With r²SCAN+rVV10, we obtain for a P atom (bonded to 3 Cl, and to Co of the surface) of intact adsorbed PCl3 on bare CoSi2(111), ending in a Si-Co-Si trilayer (coverage 0.91 per nm²) (remark: at best metastable, as a reacted form is lower) a shortest bond length P-Cl of 2.05 Å, a longest bond length P-Cl of 2.06 Å, a bond length P-Co (to the surface) of 2.09 Å and a height above the adsorbate-free surface's top heavy atom of 1.9 Å.